compound & space group & case & theory & result \\
\hline
tetragonal LiAgB$_{2}$S$_{4}$ & #82 & - & PBEsol & minimum optical phonon frequency ω$_{min}$ at the Γ point (imaginary modes negative) 84.61 cm^-1 \\
hexagonal CsAgS & #194 & - & r²SCAN0 & calculated min. direct gap 2.443 eV \\
PbSiS2Se2 & C2, monoclinic & - & r²SCAN0 & calculated energy band gap 2.08 eV \\
Au2CdPbS2Se2 & Fmm2 & on the lattice of Ag2CdPbS2Se2 & r²SCAN & density of states N(E) averaged over approximately E$_{F}$ ± 0.2 eV 0.382 states/eV per atom \\